{"compound": "one Ta atom on suspended single-layer 1T-HfSe2 with a closest-spaced pair of V_Se, one per face", "system": "where it lands", "method": "r²SCAN+rVV10", "remark": "the spin state depends on the k-mesh", "Hirshfeld moment of Ta [μB]": 0.20, "net spin moment [μB]": 1}